First-principles data

DFT (LDA) gives CaSnO3 (P4/mbm) a harmonic average of the effective mass of holes over crystal directions of 0.963 m₀.
LMBJ predicts that Cs2Au2HfSe4 (C222) (on the lattice of Cs2Ag2HfSe4) has a harmonic average of the effective mass of holes over crystal directions of 0.718 m₀.
DFT (PBEsol) gives zinc-blende CdSe (F-43m) (+1.5% [111] uniaxial strain) a harmonic average of the effective mass of holes over crystal directions of 0.134 m₀, a strain energy per atom of 1.114 meV per atom and a uniaxial stress (+ tensile, − compressive) of 0.918 GPa. Experiment gives unstrained CdSe (P63mc) a hole mass of 0.6 m_e (density-of-states).
DFT (PBEsol) gives Be4Mg2SeTe5 (Cm) (at 1 GPa) (remark: doubtful) a harmonic average of the effective mass of holes over crystal directions of 0.379 m₀.
DFT (LDA) gives tetragonal Ba2AgAuTe2F2 (P-4m2) a harmonic average of the effective mass of holes over crystal directions of 0.384 m₀.
DFT (PBEsol) gives monoclinic H2CdF4 (C2/m) (pressure: 7.5 GPa) a harmonic average of the effective mass of holes over crystal directions of 2.666 m₀.
DFT (PBEsol) gives monoclinic CaMg5Se6 (C2/m) (+1.6% equibiaxial strain in (100), other strain components zero) a harmonic average of the effective mass of holes over crystal directions of 0.365 m₀, a strain energy per atom of 4.768 meV per atom and a ⟨σ∥⟩ (tension positive) of 2.238 GPa.
DFT (r2SCAN) gives rhombohedral Co4P4Se3S (R3) a harmonic average of the effective mass of holes over crystal directions of 0.424 m₀.
DFT (PBEsol) predicts that orthorhombic MgZn5S6 (C222) has a harmonic average of the effective mass of holes over crystal directions of 0.399 m₀, a Voigt–Reuss–Hill shear modulus of 30.24 GPa, a Young's modulus (Voigt–Reuss–Hill average) of 79.96 GPa, a ν (Hill average) of 0.322 and a vL (polycrystal) of 5.503 km/s.
r²SCAN+D3(BJ) predicts that C18H10Cl2O2S2 (P-1) (remark: doubtful) has a harmonic average of the effective mass of holes over crystal directions of 5.751 m₀.
DFT (LDA) gives triclinic C4Br4S3 (P-1) (remark: doubtful) a harmonic average of the effective mass of holes over crystal directions of 3.820 m₀.
LMBJ predicts that BaNa2GeSSe3 (Cm) (+2% biaxial strain in the (001) plane, other dimensions held) has a harmonic average of the effective mass of holes over crystal directions of 1.372 m₀.
DFT (PBEsol) predicts that tetragonal Mg2SnSiN4 (I-4) has a harmonic average of the effective mass of holes over crystal directions of 1.066 m₀.
r²SCAN+D3(BJ) gives orthorhombic Ga2O3 (Pnma) (+1.5% [100] uniaxial strain) a harmonic average of the effective mass of holes over crystal directions of 3.289 m₀, a strain energy per atom of 1.942 meV per atom and a uniaxial stress (+ tensile, − compressive) of 3.921 GPa.
DFT (r2SCAN) predicts that perovskite BiInO3 (Pna21) (-1.6% [010] uniaxial strain) has a harmonic average of the effective mass of holes over crystal directions of 2.242 m₀, a strain energy per atom of 1.626 meV per atom and a uniaxial stress (+ tensile, − compressive) of -2.132 GPa.
DFT (r2SCAN) predicts that wurtzite-stannite Cu2ZnSiS4 (+4.5% [010] uniaxial strain) has a harmonic average of the effective mass of holes over crystal directions of 0.941 m₀, a strain energy per atom of 10.65 meV per atom and a uniaxial stress (+ tensile, − compressive) of 4.348 GPa.
DFT (PBEsol) predicts that cubic pyrochlore Ca2Ta2O7 (-1.6% [111] uniaxial strain) has a harmonic average of the effective mass of holes over crystal directions of 1.590 m₀, a strain energy per atom of 2.999 meV per atom and a uniaxial stress (+ tensile, − compressive) of -4.392 GPa.
AK13 predicts that tetragonal AgCd2GaTe4 (I-42m) has a harmonic average of the effective mass of holes over crystal directions of 0.367 m₀.
DFT (PBEsol) predicts that tetragonal YSb2O4Cl (P4/mmm) has a harmonic average of the effective mass of holes over crystal directions of 0.732 m₀, a Voigt–Reuss–Hill shear modulus of 46.43 GPa, a Young's modulus (Voigt–Reuss–Hill average) of 118.1 GPa, a c11 of 194.1 GPa and a c12 of 106.5 GPa.
DFT (PBEsol) gives triclinic Cd8Mg2SeSTe8 (P1) (pressure: 3 GPa) a harmonic average of the effective mass of holes over crystal directions of 0.214 m₀.
DFT (PBEsol) gives monoclinic BAl3As2P2 (Pm) (remark: doubtful) a harmonic average of the effective mass of holes over crystal directions of 0.416 m₀.
DFT (PBEsol) gives trigonal Ga2Al4P5As (P3m1) a harmonic average of the effective mass of holes over crystal directions of 0.343 m₀.
DFT (r2SCAN) predicts that orthorhombic Rb2LiAgBr2Cl2 (Pmm2) has a harmonic average of the effective mass of holes over crystal directions of 1.074 m₀ and a median of the optical transition energies of 9.548 eV.
TASK gives LiScHf2O6 (R3) (remark: doubtful) a harmonic average of the effective mass of holes over crystal directions of 2.544 m₀.